Calculations on the etch step (*Ge)2(*GeH)Ge(OH) + H2O(g) → (*Ge)(*GeH)Ge(OH)2 + *GeH (H2O breaking the Ge-Ge back bond) on OH/H-terminated Ge(100)-(2×1) (one of each per dimer, all OH on one side of the row) (at the Ge (initially O 1.80 Å, Ge 2.44/2.45/2.52 Å) where the 2.45 Å bond breaks, 1.28 nm² cell area) with RPBE//r2SCAN+rVV10 (remark: r2SCAN+rVV10 missed its lab check on barriers) yield an activation barrier (from the adsorbed state) of 1.76 eV, a transition-state energy (relative to the separated reactants) of 1.47 eV and a reverse barrier of 0.77 eV.

With GGA-PBEsol, we obtain for the Si interstitial in sphalerite (ZnS) (ground-state configuration along the migration path) (remark: a rival form or path lies close; not checked against measurements) a lowest principal value of the elastic dipole (positive if it expands the crystal) (charge 0) of 11.0 eV, a middle principal value of the elastic dipole (positive if it expands the crystal) (charge 0) of 13.1 eV and a highest principal value of the elastic dipole (positive if it expands the crystal) (charge 0) of 14.6 eV.